Simulation summary

compound, space group, system, functional, remark, result
isolated neutral S–Ta diatomic system, -, "lowest electronic state found, spin-unrestricted", scalar-relativistic r2SCAN, -, ⟨S²⟩ at 0.6 Å 0.75; ⟨S²⟩ at 0.7 Å 0.75; ⟨S²⟩ at 0.8 Å 0.76; ⟨S²⟩ at 0.9 Å 0.75; ⟨S²⟩ at 1 Å 0.77; ⟨S²⟩ at 1.1 Å 0.79
NH₃* → NH₂* + H* on the Al-terminated Al₃Ti(110) surface, -, -, optB88-vdW//rev-vdW-DF2, the same calculation in rev-vdW-DF2 missed its lab check, energy barrier for the surface reaction from the adsorbed initial state 1.16 eV; transition-state energy relative to the gas-phase reactant 0.34 eV
Si₂N₂O, Cmc2₁, "Hᵢ–V(Si) complex, charge -3, C1 symmetry", r2SCAN, -, length of the defect's H-O bond 0.996 angstrom; H···N distance from the defect H atom to the nearest acceptor it points toward 1.921 angstrom; total spin moment m_spin 0 μ_B
TiN, Fm-3m, "suspended (100)-oriented film, 2.96 nm in thickness,, 14 atomic layers", RPBE on rescaled r2SCAN geometries, -, "g(EF), electronic density of states per atom at the Fermi level 0.436 states/(eV atom)"
3-atom Ir cluster on β-Si3N4(0001) with 6.0 Si-H and 6.0 NH per nm², -, "lowest form found, including any reaction with the surface", r2SCAN+rVV10, "this method missed its lab check; it reacts with the surface, and a lower structure may well be missing", Eb = [n E_adatom/slab − E_cluster/slab − (n − 1) E_slab]/n 1.46 eV; per-atom energy with the bulk metal as zero 2.04 eV; energy released per atom on forming the adsorbed cluster from free gas-phase atoms (positive if exothermic) 5.54 eV
the reaction H2* → 2 H* on Al/Ni-terminated NiAl(110), -, -, harmonic transition-state theory on rev-vdW-DF2, this method missed its lab check on barriers; DFT didn't follow the whole path, "log10(k1/s⁻¹), forward step, T = 200 °C 8.8; log10(k1/s⁻¹), forward step, T = 300 °C 9.0; log10(k1/s⁻¹), forward step, T = 400 °C 9.2; base-10 logarithm of the per-site reverse rate constant in s⁻¹ at 300 °C and unit coverages 6.9; log10 of the reactive uptake coefficient per gas-surface collision at T = 300 °C -2.7"
a single Co adatom on Rh(111), -, -, RPBE, the same calculation in r2SCAN+rVV10 missed its lab check on barriers, hopping barrier along the easiest diffusion direction 0.159 eV
PO* → O* + P* on Si-terminated NiSi₂(111), -, -, r2SCAN+rVV10//rev-vdW-DF2, not checked against measurements, "reaction energy relative to isolated adsorbed species, without coadsorbate interactions 0.29 eV"
"amorphous multicomponent oxide with In, Ga and Zn cations in a mole ratio of 2:2:1", -, "In atom (bonded to 6 O at 2.10 to 2.27 Å), defect-free, quenched sample 7", LAK on r2SCAN geometries, "such values missed their lab check, which had only other elements; a learned potential made the glass", indium-115 quadrupolar coupling C_Q -197 MHz
amorphous In-Ga-Zn oxide (In:Ga:Zn = 1:3:2), -, "Zn atom (neighbours O at 1.89, 1.92 and 2.09 Å; nearest metal Ga at 2.92 Å; 2.3 Å from the defect) at an O vacancy (charge +1; the missing O was bonded to 2 In and 2 Zn; nearest metals In at 1.9 Å, In at 2.3 Å, Zn at 2.3 Å, Zn at 2.4 Å and Zn at 3.4 Å)", HSE06 on r2SCAN geometries, a learned potential made the glass; this form is never the stable one in HSE06, site-projected s spin magnetisation (PAW sphere) 0.016 electrons; p-projected spin density integrated over the atomic PAW sphere 0.015 electrons; d-orbital spin population in the atom's PAW sphere 0.006 electrons
amorphous In-Ga-Zn oxide (In:Ga:Zn = 10:1:1), -, "O atom (bonded to 2 In and 1 Ga; 2.38 Å from the defect) at an O vacancy holding two H (charge 0; as two H on metals; the missing O was bonded to 2 In, 1 Ga and 1 Zn; nearest metals Ga at 2.2 Å, Zn at 2.2 Å, In at 2.2 Å, In at 2.3 Å and In at 3.6 Å)", LAK on r2SCAN geometries, such values missed their lab check; a learned potential made the glass, ¹⁷O quadrupolar coupling constant C_Q 3.42 MHz
the gas-phase reaction SiMe(NMe2)3 + HF → SiF(NMe2)3 + CH4, -, -, ωB97M-V//PBE0-D3(BJ), not checked against measurements; the barrier from the reactants' complex may be much higher, one-step activation enthalpy at 298 K relative to the separated reactants 143.8 kJ/mol; single-step Gibbs energy of the transition state relative to separated reactants at 298 K and 1 bar 192 kJ/mol; single-step Gibbs energy of the transition state relative to separated reactants at 500 K and 1 bar 225 kJ/mol; single-step Gibbs energy of the transition state relative to separated reactants at 700 K and 1 bar 257 kJ/mol
H₂O adsorbed on the bare (110) facet of W, -, "coverage 0.88 per nm², intact", r2SCAN+rVV10, -, "shortest interfacial O-W bond, adsorbate O to substrate W 2.26 angstrom; largest change in d(O–H) from the free to the adsorbed molecule 0.009 angstrom"
interstitial O in amorphous In-Ga-Zn oxide (In:Ga:Zn = 2:3:1), -, "at a site where it rests at charge 0 as a peroxide ion, with O bonded to In at 2.12 Å, In at 2.19 Å, and O bonded to Ga at 2.00 Å, Ga at 2.03 Å", r2SCAN, "a learned potential made the glass; not checked against measurements, and a related check on crystals missed; a single hole may be bound too weakly; one site in one model", effective U parameter (correlation energy) -0.22 eV
substitutional hafnium (Hf_Ga) with additional hydrogen near the a-HfO₂/a-InGa₃Zn₂O₈ heterointerface, -, 2.8 Å into the amorphous InGa3Zn2O8 from interface 1, HISS, one site in one model; shallow levels aren't counted; includes a wider rearrangement of the stack, stable charge state across the a-InGa₃Zn₂O₈ band gap 2 e
SiMe3(NEt2) adsorbed on amorphous HfO2 with 6.7 OH per nm², -, "coverage 0.84 per nm², intact", ωB97M-V//r2SCAN+rVV10, "not checked against measurements; one small patch, and a learned potential made the glass", "E_slab+ads − E_slab − E_ads,free -1.15 eV"
an O vacancy holding two H in amorphous In-Ga-Zn oxide (In:Ga:Zn = 3:1:1), -, -, HSE06, a learned potential made the glass; not checked against measurements, "site-to-site standard deviation of the lowest H hopping barrier, metal-to-metal hops, q = 0 0.32 eV; standard deviation over sites of the lowest single-jump migration barrier (two metal–H to one metal–H plus OH, charge 0) 0.39 eV"
amorphous InGaZnO4, -, "In atom (bonded to 4 O and 1 H; to 5 O without the defect; 2.01 Å from the defect) at an O vacancy holding one H (charge +1; as H on metal; the missing O was bonded to 1 In and 2 Zn; nearest metals Zn at 2.0 Å, In at 2.1 Å, Zn at 2.3 Å, Ga at 2.8 Å and Ga at 3.0 Å)", LAK on r2SCAN geometries, "such values missed their lab check, which had only other elements; a learned potential made the glass", indium-115 quadrupolar coupling C_Q -168 MHz
Al in place of one Co atom 0.2 Å below the Al/Co-terminated CoAl(110) surface, -, -, r2SCAN+rVV10 on rescaled rev-vdW-DF2 geometries, the same calculation in rev-vdW-DF2 missed its lab check on pure metals; the slab may have a lower magnetic state, "E_f(Al_Co) vs. solid Al and FM bulk Co -0.24 eV; E_seg (vs. equivalent site 4.1 Å deep, negative when this site is preferred) -1.98 eV"
electron-induced dipolar dissociation of gaseous SeCl(SH) into Cl⁻ and Se(SH)⁺, -, -, PBE0-D3(BJ)//ωB97X-D3(BJ), not checked against measurements; a ground state's spin is unsure, 0 K thermochemical limit for the reaction 7.96 eV
antiparallel bilayer van der Waals heterostructure of SnSe₂ on HfSe₂ switching from the AbC AcB to the AbC BaC state by sliding, -, "sites lettered from the bottom, anions in capitals, strained to a common lattice", LDA, not checked against measurements, "cell parameter a 3.721 angstrom; change in the electrostatic potential jump, upper minus lower vacuum -143.0 mV; out-of-plane 2D switchable polarisation (magnitude of ΔPz/2) 0.633 pC/m; sliding barrier (out of AbC AcB stacking) 23.99 meV per unit cell; sliding barrier per area (out of AbC AcB stacking) 2.000 meV/Å²; sliding barrier (out of AbC BaC stacking) 6.56 meV per unit cell"
a-SiO₂ (4.1 OH/nm²), -, "reaction O-H* + WF6 → O-WF5* + HF at a full inhibitor layer of acetic acid (bound by AcOH + OH* → C2H3O2* + H2O; 3.4 per nm²), less one molecule per cell,, 1.45 nm² cell, gas at 10 Pa", transition-state theory on optB88-vdW//r2SCAN+rVV10, not checked against measurements; one patch of a glass that a learned potential made; the slab has a lower form; with estimated vibrations, "Arrhenius activation energy of the surface reaction starting from the adsorbed state at 400 °C 0.87 eV; log10 k_fwd (k_fwd in s⁻¹, adsorbed reactant) at 400 °C 5.4; base-10 logarithm of the reverse rate coefficient in s⁻¹ at 400 °C 6.2; log10 of the reaction probability at 400 °C -7.2"
bare Ru(0001) surface, -, "reaction Hf(NO3)4 → HfN4O12* (with its ring open) at a full inhibitor layer of butanethiol (bound by BuSH → C4H9S* + ½ H2; 5.7 per nm²), 1.57 nm² cell, gas at 10 Pa", transition-state theory on r2SCAN+rVV10, "not checked against measurements; a product has no bond to the surface, and might desorb; an unconfirmed saddle; the inhibitors move aside, over an unknown barrier; with estimated vibrations", base-10 logarithm of the reverse rate coefficient in s⁻¹ at 250 °C -11.8
isolated neutral Cl–Bi diatomic system, -, "lowest electronic state found, the interaction energy over the bare nuclei's repulsion", scalar-relativistic r2SCAN, not checked against measurements, interatomic screening function at 0.7 Å separation 0.0240; interatomic screening function at 0.8 Å separation 0.0168; interatomic screening function at 0.9 Å separation 0.0120